Q: What does transition-state theory on HSE06-D3(BJ)//r2SCAN+rVV10 give for the etch step (*Ge)2(*GeH)GeH + HCl(g) → (*Ge)2GeHCl + *GeH2 (HCl breaking the Ge-Ge dimer bond) on Ge(100)-(2×1), with one H on each dimer atom (1.28 nm² cell) (remark: r2SCAN+rVV10 missed its lab check on barriers; a lower path may exist)?
A: The log10 of the forward rate per vacant site (s⁻¹) from the gas at a reactant partial pressure of 1 Torr and 25 °C is -18.1, the log10 of the forward rate per vacant site (s⁻¹) from the gas at a reactant partial pressure of 1 Torr and 250 °C is -8.9, the log10 of the forward rate per vacant site (s⁻¹) from the gas at a reactant partial pressure of 1 Torr and 600 °C is -3.9, the log₁₀ of the surface reaction rate constant k (s⁻¹) from the adsorbed state at 25 °C is -12.3 and the log₁₀ of the surface reaction rate constant k (s⁻¹) from the adsorbed state at 250 °C is -2.0.

Task: estimate the transition-state theory on HSE06-D3(BJ)//r2SCAN+rVV10 result for the etch step (*N)2(*NH)SiF + NH3(g) → (*N)2SiF(NH2)···*NH2 (NH3 adding across the Si-N back bond (to *NH)) on β-Si$_3$N$_4$(0001) surface with 6.0 NH$_2$ groups and 6.0 NH groups per nm² (lateral cell size: 1.50 nm²) (remark: r2SCAN+rVV10 missed its lab check on barriers; a higher saddle may lie on the way).
Answer: log10 of the forward rate per vacant site (s⁻¹) from the gas at a reactant partial pressure of 1 Torr and 25 °C -30.6, log10 of the forward rate per vacant site (s⁻¹) from the gas at a reactant partial pressure of 1 Torr and 250 °C -16.6, log10 of the forward rate per vacant site (s⁻¹) from the gas at a reactant partial pressure of 1 Torr and 600 °C -9.0, log₁₀ of the surface reaction rate constant k (s⁻¹) from the adsorbed state at 25 °C -26.4, log₁₀ of the surface reaction rate constant k (s⁻¹) from the adsorbed state at 250 °C -10.6 and log₁₀ of the surface reaction rate constant k (s⁻¹) from the adsorbed state at 600 °C -2.1

Task: estimate the transition-state theory on HSE06-D3(BJ)//r2SCAN+rVV10 with a ωB97M-V cluster correction result for the etch step Cl2(g) → Cl (held as an anion, near the surface but with no covalent bond to it) + Cl (on the site's own Si and its neighbour Si), with the surface's Si-Si (the named bond) parted (the first reaction of Cl2 near the Si-Si dimer bond of (*Ge)(*Si)(*SiCl)SiCl; Ge in place of one of the site's Si neighbours) on (2×1)-reconstructed Si(100) carrying one Cl on every dimer atom (in-plane supercell area: 1.18 nm2) (remark: r2SCAN+rVV10 missed its lab check on barriers; another bond may react more easily).
Answer: base-10 logarithm of the forward rate per unoccupied site in s⁻¹, from the gas at 1 Torr, 25 °C -11.9, base-10 logarithm of the forward rate per unoccupied site in s⁻¹, from the gas at 1 Torr, 250 °C -5.8, base-10 logarithm of the forward rate per unoccupied site in s⁻¹, from the gas at 1 Torr, 600 °C -2.3, log10 k (k in s⁻¹) at 25 °C, starting from the adsorbed state -5.1 and log10 k (k in s⁻¹) at 250 °C, starting from the adsorbed state 2.0

Q: What does transition-state theory on HSE06-D3(BJ)//r2SCAN+rVV10 give for the reaction O-SiH3* + H2O2 → O-SiH2(OOH)* + H2 (co-reactant's ligand exchange; following O-H* + SiH3(NiPr2) → O-SiH3* + HNiPr2; the grafted Si is bonded to one O of the surface) on α-cristobalite SiO2(101) with 4.9 single silanols per nm² (1.63 nm² cell) (remark: r2SCAN+rVV10 missed its lab check on barriers; a lower path may exist)?
A: The log10 of the rate in s⁻¹ per unoccupied site for gas-phase reactant at 1 Torr crossing the barrier at 100 °C is -8.3, the log10 of the rate in s⁻¹ per unoccupied site for gas-phase reactant at 1 Torr crossing the barrier at 200 °C is -6.6, the log10 of the rate in s⁻¹ per unoccupied site for gas-phase reactant at 1 Torr crossing the barrier at 300 °C is -5.6, the log10 of the rate in s⁻¹ per unoccupied site for gas-phase reactant at 1 Torr crossing the barrier at 400 °C is -4.8, the log10 k (s⁻¹) for barrier crossing from the adsorbed state, 100 °C is -5.4 and the log10 k (s⁻¹) for barrier crossing from the adsorbed state, 200 °C is -2.0.

Task: estimate the transition-state theory on rev-vdW-DF2//r2SCAN+rVV10 result for the reaction GeH3SiH3(g) + H* → GeH3* + SiH4(g) (exchange with a surface group; the molecule's Ge atom gives one of its own H atoms to the leaving group, and takes the surface's) at a surface Ge atom next to Ge on H-terminated Si(001)-(2×1) (computational cell spanning 2.36 nm^2) (remark: not checked against measurements).
Answer: log10 of the gas-surface reaction rate per available site (s⁻¹) at a reactant partial pressure of 1 Torr and 400 °C -6.1, log10 of the gas-surface reaction rate per available site (s⁻¹) at a reactant partial pressure of 1 Torr and 600 °C -4.0, log10 of the gas-surface reaction rate per available site (s⁻¹) at a reactant partial pressure of 1 Torr and 800 °C -2.6, log10 of the gas-surface reaction rate per available site (s⁻¹) at a reactant partial pressure of 1 Torr and 1000 °C -1.7, log10 k for the surface reaction of the adsorbed reactant (k in s⁻¹, 400 °C) 2.7 and log10 k for the surface reaction of the adsorbed reactant (k in s⁻¹, 600 °C) 5.2

Q: What does transition-state theory on RPBE//r2SCAN+rVV10 give for the reaction PH3(g) → PH2* + H* (dissociative adsorption) at the two atoms of one dimer (bare Ge and bare Ge) on clean Si$_{0.75}$Ge$_{0.25}$(001)-(2×1) surface of a layer commensurate with the silicon lattice (−1.0% in-plane strain) (2.36 nm² simulation cell) (remark: r2SCAN+rVV10 missed its lab check on barriers; one random arrangement of the alloy)?
A: The log10 of the rate in s⁻¹ per unoccupied site for gas-phase reactant at 1 Torr crossing the barrier at 400 °C is -1.4, the log10 of the rate in s⁻¹ per unoccupied site for gas-phase reactant at 1 Torr crossing the barrier at 600 °C is -0.5, the log10 of the rate in s⁻¹ per unoccupied site for gas-phase reactant at 1 Torr crossing the barrier at 800 °C is 0.1 and the log10 of the rate in s⁻¹ per unoccupied site for gas-phase reactant at 1 Torr crossing the barrier at 1000 °C is 0.6.

Task: estimate the transition-state theory on ωB97M-V//r2SCAN+rVV10 with a CCSD(T) cluster correction result for the reaction GeH4(g) + Cl* → H* + GeH3Cl(g) (exchange with a surface group; the two bonds swap partners) at a surface Si atom on Cl-passivated Si(001)-(2×1) with one C atom immediately below the reaction site (2.36 nm² simulation cell) (remark: not checked against measurements).
Answer: log10 of the rate in s⁻¹ per unoccupied site for gas-phase reactant at 1 Torr crossing the barrier at 400 °C -9.5, log10 of the rate in s⁻¹ per unoccupied site for gas-phase reactant at 1 Torr crossing the barrier at 600 °C -6.6, log10 of the rate in s⁻¹ per unoccupied site for gas-phase reactant at 1 Torr crossing the barrier at 800 °C -4.8 and log10 of the rate in s⁻¹ per unoccupied site for gas-phase reactant at 1 Torr crossing the barrier at 1000 °C -3.5